With r²SCAN+rVV10, we obtain for BeCsPuSe3 (P2_1/m) an effective density of valence states at 300 K of 2.6e+20 per cm³, a distance to the next valence band of its spin of 0.00 eV and a distance to the valence top of the other spin of 1.27 eV.

Calculations on Na3Te6Ti2V (C2/m) with r²SCAN+rVV10 yield an effective density of valence states at 300 K of 6.5e+19 per cm³, a distance to the next valence band of its spin of 0.02 eV and a distance to the valence top of the other spin of 0.06 eV.

Calculations on SmCoB5O10 (P21/c) with r²SCAN+U yield an effective density of valence states at 300 K of 7.7e+20 per cm³, a distance to the next valence band of its spin of 0.00 eV and a distance to the valence top of the other spin of 0.21 eV.

With r²SCAN+U, we obtain for FeO12V5 (P1) an effective density of valence states at 300 K of 5.6e+19 per cm³, a distance to the next valence band of its spin of 0.21 eV and a distance to the valence top of the other spin of 0.86 eV.

With r²SCAN+U+rVV10, we obtain for C2H18MnN2O12S2 (P-1) an effective density of valence states at 300 K of 9.8e+20 per cm³, a distance to the next valence band of its spin of 0.01 eV and a distance to the valence top of the other spin of 1.27 eV.

Calculations on Br3CrHg (R-3) with r²SCAN+U+rVV10 yield an effective density of valence states at 300 K of 1.7e+19 per cm³, a distance to the next valence band of its spin of 1.36 eV and a distance to the valence top of the other spin of 0.02 eV.

Calculations on Ca4Ce3N8Pu (R-3m) with DFT-r2SCAN yield an effective density of valence states at 300 K of 4e+19 per cm³, a distance to the next valence band of its spin of 0.03 eV and a distance to the valence top of the other spin of 0.75 eV.

Calculations on CaMg30MnO32 (P4/mmm) with r²SCAN+U yield an effective density of valence states at 300 K of 1.7e+20 per cm³, a distance to the next valence band of its spin of 0.62 eV and a distance to the valence top of the other spin of 2.50 eV.

With r²SCAN+U, we obtain for O6Se2V (P2_1/c) an effective density of valence states at 300 K of 1.9e+20 per cm³, a distance to the next valence band of its spin of 0.00 eV and a distance to the valence top of the other spin of 1.22 eV.

With DFT-r2SCAN, we obtain for CrAsSe (P213) an effective density of valence states at 300 K of 5.1e+19 per cm³, a distance to the next valence band of its spin of 0.10 eV and a distance to the valence top of the other spin of 0.07 eV.

Calculations on C26H32Cl2N4NiO2 (P-1) with r²SCAN+rVV10 yield an effective density of valence states at 300 K of 1.2e+20 per cm³, a distance to the next valence band of its spin of 0.37 eV and a distance to the valence top of the other spin of 0.39 eV.

With r²SCAN+U, we obtain for LuO3V perovskite an effective density of valence states at 300 K of 6.8e+20 per cm³, a distance to the next valence band of its spin of 0.00 eV and a distance to the valence top of the other spin of 2.39 eV.